Calculated properties

We ran HSE06 hybrid DFT on MgBa2S2Br2 (space group I4/mmm, No. 139) ((001) in-plane biaxial strain of +3.6%) and found that its volume is 30.8 Å³/atom.

When Ru4Rh2NiAl7 (space group C2/m) is calculated with r2SCAN meta-GGA, the volume is 13.0 Å³/atom.

We ran r2SCAN meta-GGA on CoRuMoNb (space group F-43m, No. 216) (uniaxial [111] strain of +2.4%) (remark: doubtful) and found that its volume is 14.9 Å³/atom.

We ran DFT-LDA on VK3Te4 (space group I-43m, No. 217) and found that its volume is 33.5 Å³/atom.